Computed values

Formula	System	Functional	Remark	Adsorption energy (negative if bound) [eV]
Ru(EtCp)2 adsorbed on bare β-Si3N4(0001)	coverage 0.67 per nm², intact	HSE06-D3//r2SCAN+rVV10	not checked against measurements; partly dissociated, with a bond stretched by over 18%; the surface is metastable, as it has a lower form	-3.76